DFT results

Task: estimate the r2SCAN+rVV10 result for a surface Pt atom (bonded to 9 Pt, and to Co of the adsorbate; level with the adsorbate-free surface's top heavy atom) beside the adsorbed product of the step CCTBA → CO* + C11H10Co2O5* (CCTBA dissociates at its Co-C bond) on bare Pt(111) (coverage 0.94 per nm²) (remark: the program warned about the relaxation's electronic state; the product may have lower forms).
Answer: minimum Pt–Pt bond length 2.72 Å, longest Pt–Pt bond length 2.99 Å and Pt(surface)-Co(adsorbate) bond distance 2.49 Å